DFT results

Compound, Symmetry, Case, Theory, Remark, Result
NiAs-type TiSe, P63/mmc, -, HISS, "doubtful: the run may have ended in a false, metastable or unconverged electronic or spin state", lowest zone-center optical phonon frequency (negative if imaginary) 175.1 1/cm
Ni2PtMo, I-4m2, -, GGA-PBEsol, -, θ_D^el 407.9 K
ZrCaSb, P4/nmm, -, HSE12s, -, electronic density of states near the Fermi level (within about 0.2 eV) 0.261 states/eV per atom
SrZnPd4, Cmmm, -, vdW-DF2, -, heat of formation -0.64 eV atom⁻¹
NiPtSi, P4/nmm, -, optB86b-vdW, -, cell volume per atom 12.8 Å³ per atom
Ru2CaS2O4, C2, -, GGA-PBEsol, doubtful, heat of formation -1.12 eV atom⁻¹
Ir2CaGe2, I4/mmm, -, MACE-MPA-0 (machine-learned potential), without LO-TO splitting, highest optical phonon frequency at Γ 236 1/cm
Cs2NaIrCl6, Fm-3m, -, GGA-PBEsol, -, bulk modulus K 24 GPa
Zr2InScO4, Cmmm, -, GGA-PBEsol, -, cell volume per atom 12.8 Å³ per atom
TaNb2MoP4, Pmm2, -, GGA-PBEsol, -, cell volume per atom 15.2 Å³ per atom
Zn2WTi3, P4/mmm, same cell size and shape as Ti3WAl2, r²SCAN, -, phonon-limited basal-plane resistivity at 300 K 30.54 uOhm cm; phonon resistivity ρ_ph parallel to c at T = 300 K 89.96 uOhm cm; e-ph coupling constant 0.373; mean free path of electrons at 300 K 4.057 nm
Al2Pd, P-62m, -, r²SCAN, -, cell volume per atom 15.0 Å³ per atom
Al4GaN5, Immm, -, OFR2, -, m_e* 0.53 m_0
Ba5SSe4, Immm, -, GW (G₀W₀@r²SCAN), "doubtful: differences from other cells or methods may come from unequal k-meshes, smearings or other settings", computed lowest direct band-gap energy E_dir 3.247 eV
spinel cadmium gallium oxide, Fd-3m, -, r²SCAN+D3(BJ), -, cell volume per atom 11.3 Å³ per atom
triclinic CaGe2O5, -, (100) in-plane biaxial strain of -2%, rigid-ion Morse (force field), without LO-TO splitting, highest optical phonon frequency at Γ 975 1/cm